DFT results

| formula | case | theory | result |
|---|---|---|---|
| hydrogen-terminated silicon (110) with one Si-H bond per top-layer atom | etch step (*Si)(*SiH)2Si(OH) + H2O2(g) → (*Si)(*SiH)Si(OH)2 + *SiH(OH) (H2O2 breaking the Si-Si chain bond), 1.25 nm² surface cell | r2SCAN+rVV10 | outward surface dipole change per cell from before to after the step, with any gas-phase product removed 0.15 e Å |
| β-Si3N4(0001) with 6.0 NH2 and 6.0 NH per nm² | etch step (*N)2(*NH)Hf(NH2) + HF(g) → (*N)2(*NH)HfF + NH3(g) (HF replacing NH2; Hf in place of the reacting Si atom; the site also has a dative bond to *NH), 1.50 nm² cell | r2SCAN+rVV10 | highest occupied level of the slab relative to the vacuum level before reaction -4.28 eV; slab LUMO energy vs. vacuum before the reaction step -0.64 eV; E_HOMO − E_vac of the slab (after the step, any gaseous product desorbed) -4.54 eV; E_LUMO − E_vac of the slab (after the step, any gaseous product desorbed) -0.71 eV |